Computed values

compound	system	functional	remark	transition level above valence band of Si0.75Ge0.25 (0/-2) [eV]
Si vacancy near the interface between SiO<sub>2</sub> and relaxed Si<sub>0.75</sub>Ge<sub>0.25</sub>(001)	in the Si<sub>0.75</sub>Ge<sub>0.25</sub>, 3.8 Å away from interface 1, site bonded to 1 germanium and 3 silicon atoms	r²SCAN	one site in one model; one charge is only metastable; includes a wider rearrangement of the stack; the carrier is trapped on other atoms nearby; its rebonding leaves an atom further out short of a bond; the defect moves or rebonds away from this site; the same calculation in HSE06 missed its lab check	0.86